Simulation summary

1. a-SiO2 (4.1 Si-CH3/nm²), reaction SiMe3(NMe2) → SiMe3* + NMe2* (opening one of the surface's Si-O bonds; SiMe3(NMe2) = (dimethylamino)trimethylsilane), A = 1.45 nm² per cell: optB88-vdW//r²SCAN+rVV10 (remark: r2SCAN+rVV10 missed its lab check on barriers; a higher saddle may lie on the way; an unconfirmed saddle; may include the release of crowding strain; one patch of a glass that a learned potential made; the slab may have a lower form) surface reaction barrier starting from the adsorbed state 1.54 eV, apparent barrier (transition state vs. separated reactants) 0.68 eV
2. amorphous Ta2O5 with 4.7 OH per 100 Å² of surface, reaction Hf(OiPr)4 → Hf(OiPr)3* + OiPr* (Hf(OiPr)4 = tetraisopropoxohafnium), A = 1.27 nm² per cell: HSE06-D3(BJ)//r²SCAN+rVV10 (remark: r2SCAN+rVV10 missed its lab check on barriers; crowded by its periodic images; one patch of a glass that a learned potential made; the adsorbed molecule has a nearly broken bond; the saddle may be that of another motion; the slab has a lower form) surface reaction barrier starting from the adsorbed state 0.84 eV
3. uncovered Ge(100)-p(2×2) with buckled surface dimers, reaction Hf(NMe2)3* → Hf(NMe2)2* + NMe2* (further dissociation; following Hf(NMe2)4 → Hf(NMe2)3* + NMe2*; the grafted Hf is bonded to three Ge of the surface), A = 1.28 nm² per surface cell: HSE06-D3(BJ)//r²SCAN+rVV10 (remark: not checked against measurements) forward barrier from an intermediate state 2.31 eV, E_a,rev 0.14 eV
4. Si(110) covered by a monolayer of hydrogen (one atom bound to each uppermost Si), reaction B2H6 → B2H5* + H* (opening one of the surface's Si-Si bonds), A = 1.25 nm² per cell: rev-vdW-DF2//r²SCAN+rVV10 (remark: r2SCAN+rVV10 missed its lab check on barriers) surface reaction barrier starting from the adsorbed state 2.69 eV, apparent barrier (transition state vs. separated reactants) 2.49 eV
5. Si0.5Ge0.5(100)-(2×1), with one H on each dimer atom, reaction Si-H* + SiH2Cl2 → Si-SiH2Cl* + HCl (ligand exchange on a hydrogen-ended surface), 1.22 nm² cell: ωB97M-V//r²SCAN+rVV10 with a CCSD(T) cluster correction (remark: not checked against measurements; one random arrangement of the alloy) barrier height referenced to the adsorbed state 2.14 eV, apparent activation energy (TS relative to the separated reactants) 1.78 eV, E_b,rev referenced to the adsorbed products 1.40 eV, energetic span of the reaction path, desorption included (largest rise from any state to a later one) 2.14 eV
6. bare Cu(111), reaction C8H17S* → C8H17* + S* at a full inhibitor layer of 1-octanethiol (bound by OctSH → C8H17S* + ½ H2; 6.1 per nm²), 1.48 nm² cell: rev-vdW-DF2//r²SCAN+rVV10 (remark: r2SCAN+rVV10 missed its lab check on layers' densities and losses) kinetic barrier 1.43 eV
7. amorphous Si3N4 with 4.3 NH2 and 4.3 NH per nm², reaction BuNH2 → C4H11N* (in which the surface's N-Si bond parts; BuNH2 = butylamine), 1.16 nm² cell: HSE06-D3(BJ)//r²SCAN+rVV10 (remark: r2SCAN+rVV10 missed its lab check on barriers; its edge-sharing tetrahedra may be unusually reactive; one patch of a glass that a learned potential made; the slab has a lower form) surface reaction barrier starting from the adsorbed state 1.02 eV, apparent barrier (transition state vs. separated reactants) 0.10 eV
8. FSG dielectric (SiOF) with [F] = 7 at.% (Si36F8O68), reaction Si-F + HBr → Si-Br + HF of one molecule with one Si-F bond, reaction at the bond whose TS lies lowest of those examined: PBE0-D3(BJ) on r²SCAN+rVV10 geometries (remark: barely checked against measurements; the glass is a bond-switching model; probably about 0.2 eV too low, to judge by coupled cluster on molecules) E_TS − E(lowest state of the molecule beside the bond) 1.89 eV
9. otherwise H-covered 4H-SiC(0001) with bilayer steps, reaction SiH3* + H* → SiH2* + H2(g) (elimination from an adsorbed fragment; the group's H leaves with the other site's H, and its Si atom bonds to that site) at two neighbouring atoms of a step's edge (C-SiH3 and C-H), 2.62 nm² cell: r²SCAN+rVV10 (remark: not checked against measurements) barrier height with respect to the start of the path 3.47 eV, E_b,rev referenced to the adsorbed products 1.04 eV
10. GaN(0001)-(2×2) with N_ad atoms on an otherwise H-covered surface, reaction C2H5* + H* → C2H6(g) (recombinative desorption) at an adatom and the nearest rest atom (N-C2H5 and Ga-H), A = 1.05 nm² per surface cell: RPBE//r²SCAN+rVV10 (remark: r2SCAN+rVV10 missed its lab check on barriers; the reference surface relaxed to a lower form) activation energy barrier (E_a) 3.59 eV, E_b,rev referenced to the adsorbed products 1.92 eV
11. clean Ru(0001) surface, reaction MoCl5 → MoCl5* (between the inhibitors) at a full inhibitor layer of butanal (bound by butanal → C4H7O* + ½ H2; 3.8 per nm²), A = 1.57 nm² per cell: rev-vdW-DF2//r²SCAN+rVV10 (remark: not checked against measurements; the adsorbed precursor is ionized, so this holds only at about one per cell; the top may be a constrained point on the way into the layer) surface reaction barrier starting from the adsorbed state 0.17 eV
12. clean (100)-oriented TiN surface, reaction [C4H10O3Si]H* + MoCl5 → [C4H10O3Si]MoCl4* + HCl at a full inhibitor layer of butyltrihydroxysilane (bound by Si(nBu)(OH)3 → SiC4H11O3* + ½ H2; 5.6 per nm²), A = 1.78 nm² per cell: optB88-vdW//r²SCAN+rVV10 (remark: not checked against measurements; from a constrained structure, not a true saddle; its electronic state is in doubt; the adsorbed precursor is ionized, so this holds only at about one per cell) surface reaction barrier starting from the adsorbed state 5.57 eV
13. bare MgO(100), etch step SOCl2(g) → Cl (on 1 Mg) + SOCl (on 2 Mg and 1 O) (SOCl2 breaking its S-Cl bond), 1.41 nm² cell: RPBE//r²SCAN+rVV10 (remark: not checked against measurements; a lower path may exist) E_act (adsorbed reactants → TS) 0.72 eV, E(TS) − E(separated reactants) 0.86 eV, E_a,rev 1.18 eV, overall E_a (max. rise from any state to a later state) 0.86 eV
14. aminated monoclinic HfO2(001), with 3.8 bridging NH2 and 3.8 bridging OH per nm², etch step *Hf + *OH + HF(g) + NH3(g) → *Hf-F + H2O(g) + NH3(g) (HF turning OH into H2O, with NH3 as the proton's relay), 1.06 nm² cell: RPBE//r²SCAN+rVV10 (remark: not checked against measurements; the barrier may be largely the molecule's release from another site; the surface is metastable, as it has a lower form) E(TS) − E(adsorbed state) 0.54 eV, energy of the transition state relative to the isolated reactants -0.19 eV
15. hydroxylated m-ZrO2(001) with 7.5 bridging OH groups per nm², reaction O-H* + SiMe3(NMe2) → O-SiMe3* + HNMe2 (first ligand exchange), A = 1.07 nm² per surface cell: r²SCAN+rVV10 (remark: this method missed its lab check on barriers) barrier height referenced to the adsorbed state 0.68 eV, apparent activation energy (TS relative to the separated reactants) -0.27 eV, E_b,rev referenced to the adsorbed products 1.21 eV, energetic span of the reaction path, desorption included (largest rise from any state to a later one) 0.68 eV
16. NiO(100) at zero adsorbate coverage, etch step *Ni + *OH + HCl(g) → *Ni-Cl + H2O(g) (HCl turning OH into H2O; once the site has reacted with 1 HCl), surface area of 1.38 nm² per cell: rev-vdW-DF2//r²SCAN+rVV10 (remark: not checked against measurements; a barrierless path may exist; no Hubbard U) E(TS) − E(adsorbed state) 0.44 eV, energy of the transition state relative to the isolated reactants -0.02 eV, reverse barrier height referenced to the adsorbed products 0.22 eV
17. bare W(110), reaction Mo(PhEt)2 → C16H19Mo* + H* (by C-H scission; Mo(PhEt)2 = bis(ethylbenzene)molybdenum) at a full inhibitor layer of bis(dimethylamino)dimethylsilane (bound by SiMe2(NMe2)2 → SiC4H12N* + C2H6N*; 1.3 per nm²), 1.48 nm² cell: r²SCAN+rVV10 (remark: not checked against measurements; the inhibitors move aside, over an unknown barrier) surface reaction barrier starting from the adsorbed state 1.37 eV
18. clean (100)-oriented TiC surface, reaction BuSH → C4H9S* + H* (by C-H scission; BuSH = butanethiol), A = 1.21 nm² per cell: optB88-vdW//r²SCAN+rVV10 (remark: r2SCAN+rVV10 missed its lab check on barriers) surface reaction barrier starting from the adsorbed state 1.26 eV, apparent barrier (transition state vs. separated reactants) 0.19 eV